Simulation summary

- Bi₇O₅F₁₁ in C2: r²SCAN shifted to the HSE06 gap direct optical absorption onset E_onset at 1 μm⁻¹ 5.42 eV, calculated optical absorption onset relative to Eg 0.11 eV, direct optical absorption onset E_onset at 10 μm⁻¹ 5.77 eV, α_dir(589 nm) 0.00 per μm, limiting efficiency of a 0.5-micrometre-thick solar cell based on the direct absorption spectrum 0.0 %